Within r2SCAN meta-GGA, B20 ruthenium monosilicide (-0.5% uniaxial strain along [110]) is found to have a frequency of the lowest Γ-point optical mode (negative values denote imaginary frequencies) of 166.2 cm⁻¹.
LiNi2Si in Fm-3m was studied in HSE12s+SOC, where its frequency of the lowest Γ-point optical mode (negative values denote imaginary frequencies) equals 192.4 cm⁻¹.
CoNi3Pd2 in P2/m was studied in EAM (force field), where its frequency of the lowest Γ-point optical mode (negative values denote imaginary frequencies) equals 60.34 cm⁻¹.
Within DFT (PBEsol), Sr2Pd3Ge in R-3m is found to have a frequency of the lowest Γ-point optical mode (negative values denote imaginary frequencies) of 86.43 cm⁻¹, a phonon-induced electrical resistivity parallel to the basal plane at 300 K of 30.32 uOhm cm, a phonon resistivity ρph parallel to c at T = 300 K of 14.84 uOhm cm, an electron-phonon interaction constant lambda of 0.354 and an electronic MFP λe (T = 300 K) of 7.993 nm.
Within SevenNet-0 (machine-learned potential), In2GaTe2Se in P-3m1 is found to have a frequency of the lowest Γ-point optical mode (negative values denote imaginary frequencies) of -45.79 cm⁻¹.
Mg3Ca in Pm-3m (on the lattice of Mg3Y) was studied in HSEsol, where its frequency of the lowest Γ-point optical mode (negative values denote imaginary frequencies) equals 158.0 cm⁻¹.
Within DFT (PBEsol), cubic perovskite CaFeO3 in Pm-3m is found to have a frequency of the lowest Γ-point optical mode (negative values denote imaginary frequencies) of 116.4 cm⁻¹.
Within rVV10, epsilon-indium monoselenide in P-6m2 (+1.5% uniaxial strain along [11-20]) is found to have a frequency of the lowest Γ-point optical mode (negative values denote imaginary frequencies) of 18.08 cm⁻¹.
VWRhPt in Pmmm (+1.5% shear strain between [100] and [001]) was studied in PET-OMat-S (machine-learned potential), where its frequency of the lowest Γ-point optical mode (negative values denote imaginary frequencies) equals 87.26 cm⁻¹.
NaHgSbS4 in I-4 was studied in DFT-LDA, where its frequency of the lowest Γ-point optical mode (negative values denote imaginary frequencies) equals 41.79 cm⁻¹.
Within HISS, Zr4GeSi in I422 (-4.5% biaxial strain in the (100) plane, other dimensions held) is found to have a frequency of the lowest Γ-point optical mode (negative values denote imaginary frequencies) of 155.3 cm⁻¹.
Within r2SCAN+D3(BJ), Hf2ZrSe2Te4 in P3m1 (+0.8% uniaxial strain along [11-20]) is found to have a frequency of the lowest Γ-point optical mode (negative values denote imaginary frequencies) of 16.77 cm⁻¹.
Within DFT (PBEsol), Li2YBiTe4 in P2/m is found to have a frequency of the lowest Γ-point optical mode (negative values denote imaginary frequencies) of 32.06 cm⁻¹, an average high-frequency dielectric constant of 12.29 and an orientationally averaged refractive index in the long-wavelength limit of 3.505.
Within MACE-MPA-0 (machine-learned potential), LaHgSbO in P4/nmm is found to have a frequency of the lowest Γ-point optical mode (negative values denote imaginary frequencies) of 38.40 cm⁻¹.
Ti2N2S in I4/mmm was studied in PET-OMAD-S (machine-learned potential), where its frequency of the lowest Γ-point optical mode (negative values denote imaginary frequencies) equals 77.11 cm⁻¹.
Ti3ReNi2 in P4/mmm (+3% uniaxial strain along [100]) was studied in MACE-MPA-0 (machine-learned potential), where its frequency of the lowest Γ-point optical mode (negative values denote imaginary frequencies) equals 70.99 cm⁻¹.